compound  case  theory  remark  result
bare Cu(111) slab  reaction [C4H10O3Si]H* + RuO4 → [C4H10O3Si]ORuO2(OH)* at a full inhibitor layer of butyltrihydroxysilane (bound by Si(nBu)(OH)3 → SiC4H11O3* + ½ H2; 5.4 per nm²), 1.48 nm² cell, gas at 10 Pa  transition-state theory on rev-vdW-DF2//r²SCAN+rVV10  not checked against measurements; the reference layer relaxed to a lower form; with estimated vibrations  Arrhenius activation energy of the reaction from the adsorbed state at 250 °C 1.18 eV; log10 of the rate constant from the adsorbed state in s⁻¹ at 250 °C 0.2; lg(k_rev/s⁻¹), T = 250 °C -1.5; log10 of the reactive sticking coefficient at 250 °C -12.7
amorphous SiO₂ surface with an OH density of 4.1 nm⁻²  reaction [C8H17O3P]H* + HfCl4 → [C8H17O3P]HfCl3* + HCl at a full inhibitor layer of octylphosphonic acid (bound by OctPO3H2 + OH* → PC8H18O3* + H2O; 4.1 per nm²), 1.45 nm² cell, gas at 10 Pa  transition-state theory on r²SCAN+rVV10  not checked against measurements; a higher saddle may lie on the way; from a constrained structure, not a true saddle; one patch of a glass that a learned potential made; the slab has a lower form; the top may be a constrained point on the way into the layer; with estimated vibrations  Arrhenius activation energy of the reaction from the adsorbed state at 250 °C 0.55 eV; log10 of the forward prefactor in s⁻¹ at 250 °C, with the adsorbed state as the initial state 12.1; log10 of the rate constant from the adsorbed state in s⁻¹ at 250 °C 6.8; log10 of the reactive sticking coefficient at 250 °C -6.1
bare W(110) slab  reaction Hf(NMe2)4 → C8H23HfN4* + H* (by C-H scission; Hf(NMe2)4 = tetrakis(dimethylamido)hafnium) at a full inhibitor layer of (dimethylamino)dimethyl(octyl)silane (bound by SiMe2(nOct)(NMe2) → SiC11H26N* + CH3*; 1.3 per nm²), 1.48 nm² cell, gas at 10 Pa  transition-state theory on rev-vdW-DF2//r²SCAN+rVV10  not checked against measurements; its electronic state is in doubt; with estimated vibrations  Arrhenius activation energy of the reaction from the adsorbed state at 250 °C 0.89 eV; log10 of the rate constant from the adsorbed state in s⁻¹ at 250 °C -0.1; lg(k_rev/s⁻¹), T = 250 °C 6.3
clean amorphous HfO₂  reaction [C4H9S]* + Ru(tmm)(CO)3 → [C4H9S]Ru(tmm)(CO)2* + CO (Ru(tmm)(CO)3 = tricarbonyl(trimethylenemethane)ruthenium) at a full inhibitor layer of butanethiol (bound by BuSH → C4H9S* + H*; 0.8 per nm²), 1.19 nm² cell, gas at 10 Pa  transition-state theory on optB88-vdW//r²SCAN+rVV10  not checked against measurements; an unconfirmed saddle; one patch of a glass that a learned potential made; with estimated vibrations  Arrhenius activation energy of the reaction from the adsorbed state at 250 °C 1.71 eV; log10 of the rate constant from the adsorbed state in s⁻¹ at 250 °C -3.4; lg(k_rev/s⁻¹), T = 250 °C 4.0; log10 of the reactive sticking coefficient at 250 °C -9.1
amorphous Al2O3 with 7.2 F per nm²  reaction RuCp2 → Ru(C5H5)* + C5H5* (RuCp2 = bis(cyclopentadienyl)ruthenium), 1.11 nm² cell, gas at 10 Pa  transition-state theory on ωB97M-V//r²SCAN+rVV10  r2SCAN+rVV10 missed its lab check on sticking probabilities; a lower path may exist; a structure isn't fully relaxed; one patch of a glass that a learned potential made; the slab has a lower form  Arrhenius activation energy of the reaction from the adsorbed state at 250 °C 3.24 eV; log10 of the rate constant from the adsorbed state in s⁻¹ at 250 °C -18.9; lg(k_rev/s⁻¹), T = 250 °C 7.9; base-10 logarithm of the per-site forward rate in s⁻¹ at 250 °C, assuming no reverse reaction -22.3
pristine (100) surface of TiN  reaction [C4H9S]* + NiCp2 → C5H5* + [C4H9S]Ni(C5H5) (NiCp2 = bis(cyclopentadienyl)nickel) at a full inhibitor layer of butanethiol (bound by BuSH → C4H9S* + ½ H2; 5.6 per nm²), 1.78 nm² cell, gas at 10 Pa  transition-state theory on rev-vdW-DF2//r²SCAN+rVV10  not checked against measurements; from a constrained structure, not a true saddle; the reference layer relaxed to a lower form; with estimated vibrations  Arrhenius activation energy of the reaction from the adsorbed state at 250 °C 5.53 eV; log10 of the rate constant from the adsorbed state in s⁻¹ at 250 °C -40.3; log10 of the reactive sticking coefficient at 250 °C -54.7
bare Ru(0001)  reaction HfCl4 → HfCl4* (between the inhibitors) at a full inhibitor layer of butyltrihydroxysilane (bound by Si(nBu)(OH)3 → SiC4H11O3* + ½ H2; 5.1 per nm²), less one molecule per cell,, 1.57 nm² cell, gas at 10 Pa  transition-state theory on rev-vdW-DF2//r²SCAN+rVV10  not checked against measurements; from a constrained structure, not a true saddle; the reference layer relaxed to a lower form; the top may be a constrained point on the way into the layer; with estimated vibrations  Arrhenius activation energy of the reaction from the adsorbed state at 250 °C 0.93 eV; log10 of the rate constant from the adsorbed state in s⁻¹ at 250 °C 3.4; lg(k_rev/s⁻¹), T = 250 °C -5.9; log10 of the reactive sticking coefficient at 250 °C -10.8